Computed values

CCSD(T)//ωB97X-D3(BJ) predicts that the ionizing collision of an electron with a free RuCl molecule yielding Ru + Cl⁺ + 2e (remark: not checked against measurements; includes a large, rough spin-orbit shift; an atom's spin-orbit lowering may be too small) has a thermochemical threshold at 0 K of 16.54 eV.